Formula & Space group & Theory & Formation energy per atom [eV per atom] \\
\hline
ordered IrIn0.2Al0.8 & P4/mmm & r2SCAN & -0.87 \\
PbPt2Si2 & P63/mmc & r2SCAN & -0.45 \\